Computed values

Compound, Symmetry, Case, Method, Remark, Result
CoNiZnGe, F-43m, "neutral Ge-on-Co antisite, 32-atom cell", DFT-r2SCAN, doubtful, net magnetic moment of the simulation cell (spin only) 9.666 μ_B
niobium vanadium oxide (NbVO5), Pnma, "Hf replacing vanadium, sublattice concentration 1/4", vdW-DF-C09, doubtful, net magnetic moment of the simulation cell (spin only) 0.498 μ_B; max. atomic spin moment ms 0.056 μ_B